{"compound": "wurtzite GaN", "space_group": "P63mc, hexagonal", "system": "V_Ga–Mn_Ga, charge +2, spin 5/2, about Cs symmetry, nucleus: Mn with 4 N at 1.68 to 1.87 Å, part of the defect and with the most spin", "method": "r²SCAN on HSE06 geometries", "remark": "transition-metal guests' couplings missed their lab check; a state with opposed spins is lower; the ground state is unsure; the orbital term is left out, and may be large", "isotropic ⁵⁵Mn HFC a_iso [MHz]": -25.0, "A_aniso(⁵⁵Mn) (A∥ = A_iso + 2A_aniso) [MHz]": -12.8}
{"compound": "zinc-blende Si0.5Ge0.5", "system": "Mn_i, an ordered alloy, charge 0, spin 3/2, about C3v symmetry, nucleus: Mn with 4 Si at 2.43 to 2.53 Å and 6 Ge at 2.77 to 2.86 Å, part of the defect and with the most spin", "method": "HSE06", "remark": "transition-metal guests' couplings missed their lab check; the ground state is unsure; the orbital term is left out, and may be large", "isotropic ⁵⁵Mn HFC a_iso [MHz]": -145, "A_aniso(⁵⁵Mn) (A∥ = A_iso + 2A_aniso) [MHz]": 9.63}
{"compound": "β-SiC", "system": "Mn_Si, 3C polytype, charge +1, spin 1, about Td symmetry, nucleus: Mn with 4 C at 1.92 Å, part of the defect and with the most spin", "method": "HSE06", "remark": "transition-metal guests' couplings missed their lab check; may be spin-contaminated; the orbital term is left out, and may be large", "isotropic ⁵⁵Mn HFC a_iso [MHz]": -65.5, "A_aniso(⁵⁵Mn) (A∥ = A_iso + 2A_aniso) [MHz]": 0.00}